{"formula": "H-elimination step BH2N(C(CH3)(NCH3))(CH3)(ad) → BHN(C(CH3)(NCH3))(CH3)(ad) + H(ad) on Ru(10-11)", "xc": "harmonic transition-state theory on rev-vdW-DF2", "remark": "this method missed its lab check on barriers", "300 °C reverse rate constant per site at unit coverages, log10(k/s⁻¹)": 8.6, "base-10 logarithm of the reactive sticking coefficient at 300 °C": 0.0}
{"formula": "polar orthorhombic HfO2 (space group Pca2_1) with 6.25% of the cations replaced by Mg and 12.5% by Ta", "case": "stress-free, one quasi-random Hf26Ta4Mg2O64 cell, uniform polarization reversal with the polar and spacer layers swapping roles", "xc": "PBEsol", "remark": "the same calculation in r2SCAN+rVV10 missed its lab check; real films switch at far lower fields", "theoretical intrinsic coercivity from the steepest slope of the polarization-reversal path, forward [MV/cm]": 10.7, "backward intrinsic coercive field (maximum-slope estimate from the switching path) [MV/cm]": 14.8}
{"formula": "Si(100)(2×1) with two H atoms per dimer (one on each Si)", "case": "etch step (*Si)2(*SiH)SiI + HI(g) → (*Si)(*SiH)SiI2 + *SiH (HI breaking the Si-Si back bond), 1.18 nm² cell", "xc": "transition-state theory on HSE06-D3(BJ)//r2SCAN+rVV10", "remark": "r2SCAN+rVV10 missed its lab check on barriers; a lower path may exist", "log10 of the reaction rate per free site in s⁻¹ from the gas phase at 1 Torr and 25 °C": -19.1, "log10 of the reaction rate per free site in s⁻¹ from the gas phase at 1 Torr and 250 °C": -9.7, "log10 of the reaction rate per free site in s⁻¹ from the gas phase at 1 Torr and 600 °C": -4.6, "log10 of the rate constant in s⁻¹ for reaction from the adsorbed state at 25 °C": -13.7, "log10 of the rate constant in s⁻¹ for reaction from the adsorbed state at 250 °C": -2.6, "log10 of the rate constant in s⁻¹ for reaction from the adsorbed state at 600 °C": 3.3}
{"formula": "c-boron nitride", "case": "K-on-B substitution", "xc": "HSE06", "nearest-neighbor K-N distance (charge state -1) [Å]": 1.93, "Δr(K) from the lattice site, q = -1 [Å]": 0.30, "nearest-neighbor K-N distance (charge state -2) [Å]": 2.01, "Δr(K) from the lattice site, q = -2 [Å]": 0.02}
{"formula": "reaction Zr(CH3CH(CH2)CH3)I3* + H* → ZrI3* + CH3CH(CH3)CH3* on Al-terminated D023-ZrAl3(110)", "xc": "rev-vdW-DF2", "remark": "this method missed its lab check", "transition-state energy relative to the separately adsorbed reactants [eV]": 0.70}
{"formula": "tetragonal rutile tin dioxide", "case": "Ir-on-Sn substitution, net spin 1 μB at charge +2 and 2 μB at charge +1", "xc": "HISS", "remark": "this method missed its lab check", "(+2/+1) defect level above the top of the valence band [eV]": 0.48, "(+2/+1) defect level below the bottom of the conduction band [eV]": 3.57}
{"formula": "surface reaction SiH4_ad → SiH3_ad + H_ad on Si-terminated Mo3Si(110) in the presence of 17.7 coadsorbed F per nm²", "case": "1.35 nm² cell", "xc": "harmonic transition-state theory on RPBE//rev-vdW-DF2", "remark": "the barrier may be too high, as the path starts above the reactants' lowest state; the surface itself rearranges; the layer rearranges into a higher form than its reference, and a lower one may exist", "log10(reaction probability per collision from the gas) at 300 °C, site blocking by the layer ignored": -30.8}
{"formula": "bare WC(0001), ending in W", "case": "ordered monolayer of the phosphonic acid C8H19O3P (R-PO(OH)2 → RPO3H* + ½ H2, R = octyl), 4.55 molecules per nm², 1 per cell", "xc": "optB88-vdW on rev-vdW-DF2 geometries", "remark": "not checked against measurements; noisy by about 0.05 eV", "substrate work function before coating [eV]": 5.07}